{"compound": "NbTi2Mg", "space_group": "P4/mmm, No. 123", "system": "(110) face, t_film = 7.0 Å", "method": "HSE06", "E_vac − EF [eV]": 4.21}
{"compound": "Ru2EuAs2", "space_group": "I4/mmm, No. 139", "system": "(101) face, t_film = 7.7 Å", "method": "HSE06", "E_vac − EF [eV]": 4.74}
{"compound": "CrRh8", "system": "(100) film, about 8 Å thick ({110} on the underlying cubic axes)", "method": "LDA", "E_vac − EF [eV]": 4.84}
{"compound": "GaNiPt4", "space_group": "Cmmm, No. 65", "system": "(010) face, t_film = 11.1 Å", "method": "r2SCAN", "E_vac − EF [eV]": 5.54}
{"compound": "YLaBC2", "space_group": "I4mm, No. 107", "system": "(100) face, t_film = 7.5 Å", "method": "BEEF-vdW", "remark": "doubtful: the cells may differ in a second way, such as a distortion that only some of them made, so their differences needn't come from the stated change", "E_vac − EF [eV]": 3.76}
{"compound": "Hf5MnFe4", "space_group": "P4/mmm", "system": "(110) surface, 8.8 Å film", "method": "PBEsol", "E_vac − EF [eV]": 4.37}
{"compound": "Ti2Hf2Se7Te", "system": "neutral V(Se) center (site 7 of 7) in a sheet, supercell of 36 atoms", "method": "HSE06", "E_vac − EF [eV]": 5.00}
{"compound": "MnBiO3", "space_group": "Pnma, No. 62", "system": "(001) face, t_film = 10.8 Å", "method": "PBEsol", "E_vac − EF [eV]": 4.26}
{"compound": "Pd4ZrCa3", "space_group": "P4/mmm, No. 123", "system": "(110) face, t_film = 4.8 Å", "method": "r2SCAN", "E_vac − EF [eV]": 3.01}
{"compound": "Ti2ScN3", "space_group": "Immm, No. 71", "system": "(010) face, t_film = 4.3 Å", "method": "LDA", "E_vac − EF [eV]": 2.78}
{"compound": "Ra2LuMoO6", "space_group": "Fm-3m", "system": "(110) surface, 5.9 Å film", "method": "PBEsol", "E_vac − EF [eV]": 3.16}
{"compound": "BiInAuNi3", "space_group": "P3m1, No. 156", "system": "(11-20) face, t_film = 6.6 Å", "method": "HSE06", "E_vac − EF [eV]": 4.50}
{"compound": "ZnRh5W4", "space_group": "P4/mmm, No. 123", "system": "(101) face, t_film = 5.4 Å", "method": "r2SCAN+SOC", "E_vac − EF [eV]": 4.29}
{"compound": "Al3Ag4", "space_group": "R3m, No. 160", "system": "(11-20) face, t_film = 7.3 Å", "method": "SCAN+rVV10", "E_vac − EF [eV]": 4.40}
{"compound": "HfNb2B4", "space_group": "Immm", "system": "(100) surface, 7.9 Å film", "method": "HSEsol", "E_vac − EF [eV]": 4.11}
{"compound": "HfVS2Se2", "system": "neutral Hf vacancy in a sheet, 36-atom cell", "method": "r2SCAN", "remark": "doubtful", "E_vac − EF [eV]": 5.96}
{"compound": "Ga2YLa", "space_group": "P4/mmm, No. 123", "system": "(110) face, t_film = 10.2 Å", "method": "PBEsol", "E_vac − EF [eV]": 3.11}
{"compound": "VTi", "space_group": "P4/nmm, No. 129", "system": "(001) face, t_film = 19.3 Å", "method": "r2SCAN+D3(BJ)", "E_vac − EF [eV]": 3.42}
{"compound": "In2Te", "space_group": "C2/m", "system": "(001) surface, 6.2 Å film", "method": "optPBE-vdW", "E_vac − EF [eV]": 3.80}
{"compound": "Al2CuPtRu2", "space_group": "P4/mmm, No. 123", "system": "(110) face, t_film = 6.4 Å", "method": "r2SCAN+rVV10+SOC", "E_vac − EF [eV]": 4.94}
{"compound": "Zn3Ni2Hf2", "space_group": "C2/m, No. 12", "system": "(100) face, t_film = 8.2 Å", "method": "r2SCAN", "E_vac − EF [eV]": 3.81}
{"compound": "PtGe2", "space_group": "Fm-3m, No. 225", "system": "(110) face, t_film = 10.6 Å", "method": "HSE06", "E_vac − EF [eV]": 4.76}
{"compound": "GaPtSi", "space_group": "P4/nmm, No. 129", "system": "(100) face, t_film = 10.3 Å", "method": "r2SCAN+rVV10", "E_vac − EF [eV]": 4.83}
{"compound": "NbRuGe", "space_group": "P-6m2", "system": "(11-20) surface, 4.2 Å film", "method": "HSE12", "E_vac − EF [eV]": 4.66}